{"formula": "(0001) face of beta-Si3N4 bearing 6.0 NH2 and 6.0 NH species per square nanometre", "case": "W atom (in C6O6W; bonded to 6 C) of reacted W(CO)6 (turned into C6H2NO6W (with NH2 from the slab, on Si)), 0.67 nm⁻² coverage", "xc": "r²SCAN+rVV10", "remark": "other products may be lower", "distance from W to its nearest bonded C neighbour [Å]": 2.02, "d_max(W–C) [Å]": 2.23, "vertical distance above the highest heavy atom of the adsorbate-free surface [Å]": 2.9}
{"formula": "adsorbate-free (111) surface of CoSi2 with Si/Co/Si as its top three atomic layers", "case": "W atom (in C5O5W; bonded to 5 C, and to 2 Si and Co of the surface) of reacted W(CO)6 (split into C5O5W (on Co and Si) and CO (on Co)), 0.91 nm⁻² coverage", "xc": "r²SCAN+rVV10", "remark": "other products may be lower", "distance from W to its nearest bonded C neighbour [Å]": 1.99, "d_max(W–C) [Å]": 2.06, "shortest W(adsorbate)–Si(surface) bond length [Å]": 2.91, "length of the longest bond from tungsten to surface silicon [Å]": 2.93, "adsorbate–surface W–Co bond length [Å]": 2.95, "vertical distance above the highest heavy atom of the adsorbate-free surface [Å]": 2.3}
{"formula": "clean C54 TiSi2(001) surface", "case": "W atom (bonded to 6 C, and to Si of the surface) of intact adsorbed W(CO)6, 0.64 nm⁻² coverage", "xc": "r²SCAN+rVV10", "remark": "the thin slab distorts; the surface is metastable, as it has a lower form; at best metastable, as a reacted form is lower", "distance from W to its nearest bonded C neighbour [Å]": 1.99, "d_max(W–C) [Å]": 2.32, "adsorbate–surface W–Si bond length [Å]": 2.67, "vertical distance above the highest heavy atom of the adsorbate-free surface [Å]": 2.5}